{"compound": "BaIPb", "space_group": "R-3m, #166", "system": "freestanding sheet, 2-layer", "method": "HSE06+D3(BJ)", "calculated electronic band gap [eV]": 0.0}
{"compound": "AgGe2Hf(100) surface", "space_group": "P4/nmm, #129", "system": "9.6 Å thick", "method": "PET-MAD-S 1.6 (machine-learned potential)", "specific surface energy [J m⁻²]": 1.7}
{"compound": "Hf4MgS8", "space_group": "C2/m, #12", "system": "neutral Mg-on-Hf antisite defect (site 1 of 2), 26-site supercell, all Δμ = 0 relative to the elemental phases", "method": "r²SCAN+SOC", "remark": "doubtful: it includes the strain energy of another functional's geometry", "energy of formation [eV]": 0.6}
{"compound": "Ag2BaInMg(100) surface", "space_group": "I-4m2, #119", "system": "6.8 Å thick", "method": "DFT (r2SCAN)", "vacuum work function [eV]": 3.2}
{"compound": "Ag2InSe2S", "space_group": "Cc", "system": "(010) surface, 12.5 Å film", "method": "DFT (r2SCAN)", "mean nearest-neighbour (NN) spacing [Å]": 2.495, "distance between the top and bottom atomic planes of the slab [Å]": 11.27, "min. internuclear distance [Å]": 2.415}
{"compound": "Al3Cu2Rh(101) surface", "space_group": "P4/mmm, #123", "system": "11.4 Å thick", "method": "DFT (PBEsol)", "specific surface energy [J m⁻²]": 1.8}
{"compound": "wolframite-type scandium orthoniobate(110) surface", "system": "7.3 Å thick", "method": "HSE12s", "ionization potential (IP) [eV]": 7.9}
{"compound": "ordered Sn0.25Ge0.75", "space_group": "R-3m, #166", "system": "neutral Sn-on-Ge antisite defect (site 3 of 3), germanium-rich, 32 atoms/cell", "method": "hybrid DFT (HSE06)", "remark": "doubtful: it includes the strain energy of another functional's geometry", "energy of formation [eV]": 0.2}